Calculated properties

| Crystal | Symmetry | System | Method | Remark | Result | lab value |
|---|---|---|---|---|---|---|
| mercuric selenide (HgSe) | P3221, trigonal | - | PBE | - | lattice parameter along the a axis 4.488 angstrom; c 9.958 angstrom; density 8.018 g cm⁻³; nearest-neighbor distance averaged over all atoms 2.541 angstrom; minimum nearest-neighbour distance 2.541 angstrom | HgSe (sphalerite, F-43m): density = 8.25 g/cm³ |
| cotunnite-type barium chloride | - | neutral chlorine vacancy defect (3-fold site), 24-atom simulation cell, Cl-rich chemical potentials | r2SCAN | - | formation enthalpy 4.8 eV | - |
| NbSe3TeW | P3m1, trigonal | - | r2SCAN+D3(BJ)-ATM | doubtful | DOS within ~0.4 eV of E_F 0.452 states/eV per atom | - |
| MgZn2S2Se | P3m1 | - | PBE0@PBE | - | calculated smallest valence-to-conduction band gap at the same k-point 3.637 eV | - |